harmonic transition-state theory on rev-vdW-DF2 predicts that the reaction SiH3CH3* → SiH2CH3* + H* on Co/Si-terminated CoSi(100) precovered with 3.2 Me-amd per nm² (1.56 nm² cell, Me-amd: N,N'-dimethylacetamidinate) (remark: this method missed its lab check on clean surfaces' barriers; the layer rearranges into a lower form than its reference; the layer has a lower arrangement that the search missed) has a log10 of the reverse rate constant in s⁻¹ at 300 °C, per site at unit coverages of 5.9.
harmonic transition-state theory on rev-vdW-DF2 gives the elementary step Al(CH3)2(ads) + CuI(ads) → Al(CH3)2I(ads) + Cu(ads) on θ-CuAl2(101) (Al/Cu termination) (remark: this method missed its lab check on barriers; an adsorbate has partly split) a log10 of the reverse rate constant in s⁻¹ at 300 °C, per site at unit coverages of 10.4.
harmonic transition-state theory on rev-vdW-DF2 predicts that the reaction CH3OH* + O* → CH3O* + OH* on Mo(110) precovered with 10.7 O per nm² (1.12 nm² cell) (remark: this method missed its lab check on clean surfaces' barriers; the layer rearranges into a lower form than its reference; the layer has a lower arrangement that the search missed; the layer rearranges into a higher form than its reference, and a lower one may exist) has a log10 of the reverse rate constant in s⁻¹ at 300 °C, per site at unit coverages of 1.9.
harmonic transition-state theory on r2SCAN+rVV10//rev-vdW-DF2 gives the reaction Ru(PhEt)(chd)* → Ru(cyclo[C(CHCH3)CHCHCHCHCH])(chd)* + H* on Ru(10-11) (PhEt: ethylbenzene, chd: 1,3-cyclohexadiene) (remark: the same calculation in rev-vdW-DF2 missed its lab check on barriers; an adsorbate's ring lies on the surface, and has nearly left its metal) a log10 of the reverse rate constant in s⁻¹ at 300 °C, per site at unit coverages of -22.9.
harmonic transition-state theory on optB88-vdW//rev-vdW-DF2 gives the reaction RhCl(CO)* → RhCl* + CO* on Rh(211) precovered with 5.6 CO per nm² (1.07 nm² cell) (remark: the same calculation in rev-vdW-DF2 missed its lab check on clean surfaces' barriers; the saddle has no imaginary mode on a rigid slab; the saddle is mainly another motion than the bond's breaking) a log10 of the reverse rate constant in s⁻¹ at 300 °C, per site at unit coverages of 10.8.
harmonic transition-state theory on r2SCAN+rVV10//rev-vdW-DF2 gives the reaction SiH3SiH2* → SiH3* + SiH2* on Si-terminated Mo3Si(110) precovered with 4.4 Cl per nm² (1.35 nm² cell) (remark: the same calculation in rev-vdW-DF2 missed its lab check on clean surfaces' barriers) a log10 of the reverse rate constant in s⁻¹ at 300 °C, per site at unit coverages of 4.3.
harmonic transition-state theory on RPBE//rev-vdW-DF2 gives the reaction Si2H6* → 2 SiH3* on Si-terminated CoSi2(111) precovered with 1.3 iPr-amd per nm² (1.49 nm² cell, iPr-amd: N,N'-diisopropylacetamidinate) a log10 of the reverse rate constant in s⁻¹ at 300 °C, per site at unit coverages of -9.7 and a log10 of the reactive sticking coefficient at 300 °C, neglecting site blocking by the layer of -24.8.